1. cubic ZnSe, (Cl_Se–N_Se) defect complex, charge state 0, Cs symmetry: r2SCAN N–Zn separation averaged over 4 neighbours of the defect's nitrogen atom (64-site supercell, single-k-point sampling) 1.962 angstrom, total spin moment m_spin 0 Bohr magnetons